Computed values

Q: What does DFT-PBEsol give for cubic VAg₃ (space group Pm-3m) (+1% [111] uniaxial strain)?
A: The mean density of states in a window of roughly ±0.2 eV centred on EF is 0.713 states/eV per atom, the average electron speed at the Fermi level is 3.325 10⁵ m/s, the electron spin polarization in an energy window around EF is 39.82 % and the largest local magnetic moment (spin contribution) is 2.990 μB.

Task: estimate the DFT-PBE result for monoclinic Sn₂GeSi₇ (space group Cm) (under biaxial strain of +1% in the (010) plane).
Answer: a-axis length 21.17 Å, lattice parameter b 4.025 Å, cell length c 5.795 Å, ρ 3.542 g/cm^3, average nearest-neighbor distance 2.437 Å and shortest Si nearest-neighbour distance 2.389 Å

Task: estimate the DFT-r2SCAN result for fcc Cd.
Answer: ρ 8.599 g/cm^3, average nearest-neighbor distance 3.131 Å, a-axis length 4.428 Å and smallest separation between any cadmium atom and another atom 3.131 Å
As measured, Cd (γ) has a density of 8650 kg/m³.

Task: estimate the DFT-PBEsol result for fluorite-type PtSn2 (space group Fm-3m).
Answer: bulk modulus 108 GPa